Simulation summary

We ran MACE-MPA-0 (machine-learned potential) on BaGaAlSe4 (space group P4/nbm) (-0.75% biaxial strain in the (001) plane) (remark: without LO-TO splitting) and found that its highest-frequency Γ mode without LO–TO splitting is 369 cm⁻¹.
When CsCl2 (space group C2/m) (with the lattice vectors of CsBr2) is calculated with r²SCAN, the lowest optical phonon frequency at Γ (imaginary shown as negative) is 22.29 cm⁻¹, the mean clamped-ion dielectric constant is 2.563 and the n_∞ (orientational average) is 1.601.